Computed values

VTaCu6Te8 (space group #115) / GGA-PBEsol / cell length a: 8.243 Å / c-axis length: 5.827 Å
NbRhNi (space group Amm2), (100) surface, 5.8 Å film / DFT-LDA (remark: doubtful: it includes the strain energy of another functional's geometry) / surface energy: 2.7 J m⁻²
V11Ru (space group C2/m), W substituting for V (site 1 of 5), 1 in 22 / r²SCAN / DOS near E_F (about ±0.4 eV): 1.234 states/eV per atom
CoPt, (10-10) film, about 9 Å thick / GGA-PBEsol / magnetic moment per atom: 1.1 μB/atom
GaPdMg (space group #189) / vdW-DF-cx / DOS near E_F (about ±0.2 eV): 0.342 states/eV per atom
Mn4CaGe6 (space group #121), (001) surface, 8.7 Å film / HSE / magnetic moment per atom: 1.1 μB/atom
ZnRu6V5 (space group #65), (010) surface, 12.6 Å film / GGA-PBEsol / DOS near E_F (about ±0.2 eV): 0.905 states/eV per atom
YMg3Ca2 (space group #123) / GAM / DOS near E_F (about ±0.4 eV): 0.909 states/eV per atom
Cd3Zn2TeSe4 (space group Cm) / Stillinger-Weber (force field) / bulk elastic modulus: 57 GPa
RhNiAl2 (space group P4/mmm), Pt substituting for Rh (next to 8 Al and 6 Ni), 16.7% Pt / r²SCAN (remark: doubtful) / cell length a: 4.179 Å / c-axis length: 8.730 Å
In4N3As (space group Cm), Al substituting for In (next to 4 N), 1 in 16 / r²SCAN+SOC / DOS near E_F (about ±0.4 eV): 0.080 states/eV per atom
SnAg6Mg8 (space group #148), (10-11) surface, 12.8 Å film / HSE / DOS near E_F (about ±0.2 eV): 0.353 states/eV per atom
Si2C (space group #119), (100) surface, 6.5 Å film / MACE-MPA-0 (machine-learned potential) / surface energy: 1.7 J m⁻²
Al2PdPt2MnTi2 (space group #115), neutral antisite Al on the Ti sublattice (AlTi), 32-atom cell, from the pure elements / PET-MAD-S 1.6 (machine-learned potential) (remark: doubtful: it relaxed to a cell whose proportions differ from the given one's by over 8%) / formation enthalpy: 0.1 eV
AlB7P6As2 (space group #156), neutral missing P atom (VP) (site 3 of 6), 48-atom cell / HSE / DOS near E_F (about ±0.4 eV): 0.145 states/eV per atom
AgCuAsO4 (space group I-4) / PBEsol+DMFT / largest long-lived d-shell local moment in the paramagnetic state: 0.887 μ_B / highest instantaneous on-site magnetic moment of the d electrons: 0.961 μ_B